rev-vdW-DF2 predicts that SiCl2N(CH3)2 adsorbed on Si-terminated Mo3Si(110) has a longest silicon-chlorine bond length in the adsorbate of 2.20 angstrom. rev-vdW-DF2 gives cyclo[C(CH3)(SiCl2)CHCHCHCH] adsorbed on Si-terminated ZrSi2(021) (axes c < a < b) a longest silicon-chlorine bond length in the adsorbate of 2.15 angstrom.